{"formula": "Ba2Au5Ga", "sg": "No. 107", "xc": "DFT-r2SCAN", "crystallographic density Dx [g cm⁻³]": 10.2}
{"formula": "LaNi2GaSn", "sg": "No. 129", "xc": "DFT-r2SCAN", "crystallographic density Dx [g cm⁻³]": 7.80}
{"formula": "MgGeSe3", "sg": "No. 11", "xc": "r2SCAN+rVV10", "crystallographic density Dx [g cm⁻³]": 4.27}
{"formula": "CoPd4Ag", "sg": "No. 123", "xc": "DFT-r2SCAN", "crystallographic density Dx [g cm⁻³]": 11.1}
{"formula": "La3Si2O", "sg": "C2/c", "xc": "DFT-r2SCAN", "crystallographic density Dx [g cm⁻³]": 5.35}
{"formula": "Ba2AuTeSe5", "sg": "No. 36", "xc": "r2SCAN+rVV10", "crystallographic density Dx [g cm⁻³]": 6.38}
{"formula": "Zr3Mo", "sg": "No. 123", "xc": "DFT-r2SCAN", "remark": "elastically unstable", "crystallographic density Dx [g cm⁻³]": 7.33}
{"formula": "Y3FeAl3Si2", "sg": "No. 189", "xc": "DFT-r2SCAN", "crystallographic density Dx [g cm⁻³]": 4.44}
{"formula": "CeCrGe3", "sg": "No. 194", "xc": "DFT-r2SCAN", "crystallographic density Dx [g cm⁻³]": 7.09}
{"formula": "trirutile CrTa2O6", "sg": "No. 136", "xc": "r2SCAN+U", "crystallographic density Dx [g cm⁻³]": 8.30}
{"formula": "Ba2RhPt3Sb4", "sg": "No. 115", "xc": "DFT-r2SCAN", "crystallographic density Dx [g cm⁻³]": 9.99}
{"formula": "titanium(IV) telluride (TiTe2)", "sg": "No. 166", "xc": "r2SCAN+rVV10", "remark": "elastically unstable", "crystallographic density Dx [g cm⁻³]": 5.52, "experiment": "TiTe2 (P-3m1): density = 6.28 g/cm³"}
{"formula": "MgCr3O(PO4)3", "sg": "P21/m", "xc": "r2SCAN+U", "crystallographic density Dx [g cm⁻³]": 3.49}
{"formula": "ferberite (ferrous tungstate)", "sg": "No. 13", "xc": "r2SCAN+U", "crystallographic density Dx [g cm⁻³]": 7.45, "experiment": "density = 7.391 g/cm³ (monoclinic)"}
{"formula": "post-perovskite diiron trioxide", "xc": "r2SCAN+U", "remark": "elastically unstable", "crystallographic density Dx [g cm⁻³]": 5.55, "experiment": "Fe2O3 (R-3c): density = 5.3 g/cm³ (native mineral)"}
{"formula": "Ag2(PF6)F2", "sg": "No. 164", "xc": "DFT-r2SCAN", "crystallographic density Dx [g cm⁻³]": 4.32}
{"formula": "CaAu2SiTe4", "sg": "No. 23", "xc": "r2SCAN+rVV10", "crystallographic density Dx [g cm⁻³]": 6.60}
{"formula": "CeRuSi3", "sg": "I4mm", "xc": "DFT-r2SCAN", "crystallographic density Dx [g cm⁻³]": 6.18}
{"formula": "Mg2In3Ga", "sg": "Pmm2", "xc": "DFT-r2SCAN", "remark": "elastically unstable", "crystallographic density Dx [g cm⁻³]": 5.57}
{"formula": "CaLa2Ru", "sg": "No. 12", "xc": "DFT-r2SCAN", "crystallographic density Dx [g cm⁻³]": 5.39}
{"formula": "Li10N3Br", "sg": "No. 187", "xc": "DFT-r2SCAN", "crystallographic density Dx [g cm⁻³]": 1.76}
{"formula": "Y4ScSe4", "sg": "No. 87", "xc": "DFT-r2SCAN", "crystallographic density Dx [g cm⁻³]": 5.34}
{"formula": "CrNi2Pd6", "sg": "No. 69", "xc": "DFT-r2SCAN", "crystallographic density Dx [g cm⁻³]": 10.7}
{"formula": "Ba2Mg4Ga3Al", "sg": "No. 115", "xc": "DFT-r2SCAN", "crystallographic density Dx [g cm⁻³]": 3.83}
{"formula": "Sr2NiIr3Sn4", "sg": "P-4m2", "xc": "DFT-r2SCAN", "crystallographic density Dx [g cm⁻³]": 9.65}
{"formula": "In6GaSn2", "sg": "C2/m", "xc": "DFT-r2SCAN", "crystallographic density Dx [g cm⁻³]": 7.07}
{"formula": "augelite (Al2(PO4)(OH)3)", "xc": "DFT-r2SCAN", "crystallographic density Dx [g cm⁻³]": 2.68, "experiment": "density = 2.696 g/cm³ (augelite, 295 K, pycnometer)"}
{"formula": "Ca2Ni4Sn3Ge", "sg": "No. 115", "xc": "DFT-r2SCAN", "crystallographic density Dx [g cm⁻³]": 6.55}
{"formula": "CoNi6Pt", "sg": "No. 187", "xc": "DFT-r2SCAN", "crystallographic density Dx [g cm⁻³]": 11.2}
{"formula": "Sc2Hf2O7", "sg": "No. 12", "xc": "DFT-r2SCAN", "crystallographic density Dx [g cm⁻³]": 5.82}
{"formula": "EuCuTeF", "sg": "No. 129", "xc": "DFT-r2SCAN", "crystallographic density Dx [g cm⁻³]": 7.43}
{"formula": "V12CoGa3", "sg": "No. 47", "xc": "DFT-r2SCAN", "crystallographic density Dx [g cm⁻³]": 6.94}